Computed values

r2SCAN predicts that orthorhombic Zr2CoNiPd2Ge3 in Amm2 (remark: doubtful: the cell and its end members may not have kept one structure) has an E_mix (ref. Zr2CoPd3Ge3 and Zr2CoNi3Ge3, both Amm2) of 12.87 meV/atom.